DFT results

compound & symmetry & system & functional & remark & average distance from each atom to its closest neighbor [Å] \\
\hline
I2 Mg1 O6 & P3 & 2D slab, 1 layer thick & PBE+D3(BJ) & doubtful & 1.872 \\